We ran a mean-field microkinetic model on r2SCAN+rVV10//rev-vdW-DF2 (worse than guessing on published processes) on plasma-free, thermal ALD of TiSi<sub>2</sub> on the Si-terminated (111) face of its C54 polymorph, dosing Ti(C<sub>6</sub>H<sub>6</sub>)<sub>2</sub> before SiH<sub>2</sub>I<sub>2</sub> (doses: 10 Pa for 2 s then 100 Pa for 10 s, with 5 s purges) (remark: this model missed its lab check; the model has no sink for the precursor's carbon, so any that stays limits growth; saturation is unsure, as dense layers rebuild the surface; no growth of TiSi2, with solid SiC favoured; that may be false, as this functional puts deposition too far uphill; not yet steady) and found that its net per-cycle Si growth at 200 °C is 0.013 atoms/nm² and its net per-cycle Ti growth at 200 °C is 0.0063 atoms/nm².

When ZrSi<sub>2</sub> thermal ALD on ZrSi<sub>2</sub>(021), Si-terminated (axes c < a < b), dosing ZrCl<sub>4</sub>, then SiCl<sub>4</sub>, then H<sub>2</sub> (doses: 10 Pa for 2 s then 100 Pa for 10 s then 100 Pa for 10 s, with 5 s purges) is calculated with a mean-field microkinetic model on rev-vdW-DF2 (worse than guessing on published processes) (remark: this model missed its lab check; some by-products' volatility is assumed; no growth of ZrSi2; that may be false, as this functional puts deposition too far uphill; not yet steady), the net per-cycle Si growth at 300 °C is 0.00 atoms/nm² and the net per-cycle Zr growth at 300 °C is 0.00 atoms/nm².